Computed values

Within optB88-vdW//rev-vdW-DF2, I adatom on Ru(0001) precovered with 2.9 PF3 per nm² (cell cross-section 1.02 nm^2) (remark: the same calculation in rev-vdW-DF2 missed its lab check on clean surfaces) is found to have an adsorption energy E_ads (negative = bound) of -3.62 eV and an adsorption energy difference from the bare surface (positive if weaker) of -0.01 eV. Mo(CO)6 on hydroxylated bixbyite In2O3(111) with 3.4 bridging OH per nm² (associative (non-dissociative) adsorption at 0.56 nm⁻²) was studied in rev-vdW-DF2//r²SCAN+rVV10 (remark: not checked against measurements), where its adsorption energy (negative if bound) equals -0.52 eV. Within rev-vdW-DF2, SiH2Cl2 on Cp-covered CoSi(100) (mixed Co/Si termination, initially 1.9 Cp ligands per nm²) (cell cross-section 1.56 nm^2) (remark: this method missed its lab check on clean surfaces) is found to have an adsorption energy E_ads (negative = bound) of -1.87 eV. NH2 adsorbed on GaN(10-10), with one NH2 on each top Ga and one H on each top N (associative (non-dissociative) adsorption at 1.01 nm⁻²) was studied in r²SCAN+rVV10 (remark: not checked against measurements), where its adsorption energy (negative if bound) equals -0.43 eV. XeF2* on bixbyite Y2O3(111) fluorinated with 3.1 bridging F per nm² (associative (non-dissociative) adsorption at 0.52 nm⁻²) was studied in rev-vdW-DF2//r²SCAN+rVV10 (remark: not checked against measurements; at best metastable, as a reacted form is lower in r2SCAN+rVV10), where its adsorption energy (negative if bound) equals -0.62 eV. ZrCl4/GaP(110), clean surface (associative (non-dissociative) adsorption at 0.80 nm⁻²) was studied in HSE06-D3//r²SCAN+rVV10 (remark: the same calculation in r2SCAN+rVV10 missed its lab check), where its adsorption energy (negative if bound) equals -1.85 eV. Within RPBE//rev-vdW-DF2, AlCl3 on Al/Ni-terminated NiAl(110) with 22.4 preadsorbed Ni atoms per nm² (cell cross-section 0.94 nm^2) (remark: the same calculation in rev-vdW-DF2 missed its lab check on clean surfaces; the surface itself rearranges; the program warned about an electronic state; the layer rearranges into a higher form than its reference, and a lower one may exist) is found to have an adsorption energy E_ads (negative = bound) of -2.10 eV and an adsorption energy difference from the bare surface (positive if weaker) of -1.32 eV. GaEt3 adsorbed on bare Cu2O(111) (associative (non-dissociative) adsorption at 0.81 nm⁻²) was studied in ωB97M-V//r²SCAN+rVV10 (remark: not checked against measurements; partly dissociated, with a bond stretched by over 18%; at best metastable, as a reacted form is lower in r2SCAN+rVV10), where its adsorption energy (negative if bound) equals -2.09 eV. Within RPBE-D3//r²SCAN+rVV10, bare m-ZrO2(-111) with adsorbed GeCl4 (associative (non-dissociative) adsorption at 0.75 nm⁻²) (remark: not checked against measurements; at best metastable, as a reacted form is lower in r2SCAN+rVV10) is found to have an adsorption energy (negative if bound) of -1.15 eV. Within optB88-vdW//rev-vdW-DF2, Al(hfac)I2 adsorbed on Al/Cu-terminated θ-CuAl2(101) (hfac: hexafluoroacetylacetonate) (remark: the same calculation in rev-vdW-DF2 missed its lab check; some starts fell apart, so it may be short-lived) is found to have an adsorption energy E_ads (negative = bound) of -2.06 eV and a formation energy, reference states Al(s), HI(g), H2O(g), CH4(g), HF(g) and H2(g) of 3.51 eV. NiCl2 adsorbate on delta-Ni2Si(100) indexed with b < a < c, Ni termination, precovered with H at 11.5 nm⁻² (cell cross-section 1.05 nm^2) was studied in optB88-vdW//rev-vdW-DF2 (remark: the same calculation in rev-vdW-DF2 missed its lab check on clean surfaces), where its adsorption energy E_ads (negative = bound) equals -2.55 eV and its adsorption energy difference from the bare surface (positive if weaker) equals 1.23 eV. acetic acid adsorbed on hydroxylated α-Al2O3(1-102), with 4.1 terminal OH and 4.1 bridging OH per nm² (associative (non-dissociative) adsorption at 0.82 nm⁻²) was studied in RPBE-D3//r²SCAN+rVV10 (remark: not checked against measurements; a bond of the surface opens), where its adsorption energy (negative if bound) equals -1.50 eV. H2 on Al-terminated Al3Ta(110) with 15.8 Ta atoms per nm² preadsorbed (cell cross-section 1.4 nm^2) was studied in RPBE//rev-vdW-DF2 (remark: the same calculation in rev-vdW-DF2 missed its lab check on clean surfaces; an adsorbed state may be short-lived; it may split as it lands), where its adsorption energy E_ads (negative = bound) equals -0.21 eV. O3 on fluorine-treated hexagonal La2O3(0001), F density 15.0 nm⁻² (associative (non-dissociative) adsorption at 0.83 nm⁻²) was studied in rev-vdW-DF2//r²SCAN+rVV10 (remark: not checked against measurements; one of several forms of this termination; the surface is metastable, as it has a lower form; a bond of the surface opens), where its adsorption energy (negative if bound) equals -0.34 eV. Within r²SCAN+rVV10, iPrOH adsorbed on Si(100)-(2×1), with one F on each dimer atom (associative (non-dissociative) adsorption at 0.85 nm⁻²) (remark: not checked against measurements) is found to have an adsorption energy (negative if bound) of -0.67 eV. Within RPBE-D3//r²SCAN+rVV10, ZrCp(NMe2)3 adsorbed on a free monolayer of WSe2 (associative (non-dissociative) adsorption at 0.66 nm⁻²) (remark: not checked against measurements) is found to have an adsorption energy (negative if bound) of -0.90 eV.